Calculated properties

formula	symmetry	system	functional	remark	result	expt.
BaGa2Al4	-	film, in (110) orientation,, thickness ≈ 9 Å, indices referred to the ordered cell, Ge substituted for the outermost Ga	DFT-PBEsol	doubtful	D(E) averaged from about 0.2 eV below to about 0.2 eV above EF 0.265 states/eV per atom	-
CoFe	No. 187	neutral Co vacancy (VCo), Co-rich limit, 36-atom supercell	DFT-PBEsol	doubtful: it relaxed to a cell whose proportions differ from the given one's by over 8%	E_form 1.60 eV	-
ordered PbS0.5Se0.5	No. 141	-	LAK	doubtful: it includes the strain energy of another functional's geometry	formation energy per atom -0.73 eV per atom	-
B3 BeTe	-	Ru replacing Be (RuBe), 1 out of 27	DFT-r2SCAN	-	computed widest band gap in the vicinity of the Fermi level 0.517 eV; computed electronic gap between occupied and empty levels 0.000 eV	undoped BeTe (zinc blende, F-43m): band gap = 2.8 eV (300 K, indirect, optical reflection)
Zr3Au3Cu2	No. 189	Sc replacing Zr (ScZr), 1 out of 9	DFT-HSE06	-	D(E) averaged from about 0.4 eV below to about 0.4 eV above EF 0.664 states/eV per atom	-
(11-20) Y3AsS2 surface	No. 164	9.8-Å-thick slab	DFT (LDA)	-	D(E) averaged from about 0.2 eV below to about 0.2 eV above EF 0.568 states/eV per atom	-
TiV2Se6	-	neutral Ti-on-V antisite in a sheet, 27-atom cell, from the pure elements	WC	doubtful: it includes the strain energy of another functional's geometry	E_form -1.35 eV	-
Ru2B3	No. 194	Ga replacing Ru (GaRu), x_Ga = 6.25%	DFT-PBEsol	-	D(E) averaged from about 0.4 eV below to about 0.4 eV above EF 0.249 states/eV per atom	-